At the GGA-PBE level, HfNbTiO6 [Imm2] shows a maximum site-projected spin moment of 0.404 Bohr magnetons.

At the GGA-PBEsol level, MgMo₄Al [C2/m, #12] shows a ΔE_f of 0.09 eV per atom.

According to GGA-PBE, cubic BaZrO₃ [Pm3̄m, #221] (+2.4% equibiaxial strain in (110)) has an average ε_∞ of 4.885, a direction-averaged n(0) of 2.210 and a lowest ω_opt(Γ) (< 0 if imaginary) of 27.36 cm^-1. When unstrained BaZrO3 (Pm-3m) is measured, the electronic permittivity is 4.

At the MACE-MPA-0 (machine-learned potential) level, VW₂ [Fmmm, #69] (+1.6% equibiaxial strain in (001)) shows an energy difference ΔE with respect to the unstrained lattice of 11.63 meV atom⁻¹ and a ⟨σ_∥⟩ (tension positive) of 7.358 GPa.

According to CHGNet 0.3.0 (machine-learned potential), RuSi₂ [Fm3̄m, #225] has a lowest ω_opt(Γ) (< 0 if imaginary) of -86.03 cm^-1.

According to r2SCAN meta-GGA, TiNb [I4₁/amd, #141] has an electronic DOS in a window of about ±0.2 eV centered on the Fermi energy of 1.554 states/eV per atom.

According to GGA-PBEsol, Ta [Im3̄m, #229] (12 GPa) has an electronic DOS in a window of about ±0.2 eV centered on the Fermi energy of 1.235 states/eV per atom, a ⟨v_F⟩ of 6.539 10⁵ m/s and a temperature of fusion (T_fus) of 3769 K. Measurements on Ta (Im-3m) at ambient pressure find a melting point of 3269 K (approximate).

At the PET-OMat-S+D3(BJ) (machine-learned potential) level, In₄Ga₂P₃As₃ [Cm, #8] shows a Debye temperature Θ_D from the average sound velocity of 283.6 K.

According to r2SCAN meta-GGA, Al₅P₂As₂Sb [Imm2, #44] has a lowest ω_opt(Γ) (< 0 if imaginary) of 66.13 cm^-1.

According to PET-OMat-S (machine-learned potential), WRuN₂ [Pmm2, #25] (remark: without LO-TO splitting) has a highest-frequency Γ mode without LO–TO splitting of 494 cm^-1.

At the optB88-vdW level, HfSnS₂Se₂ [P3m1, #156] shows an average volume per atom of 24.9 Å3/atom.

At the GGA-PBEsol level, Hg₂STe [Pmmn, #59] (lattice fixed to that of Pb₂STe) shows a calculated energy band gap of 0.00 eV.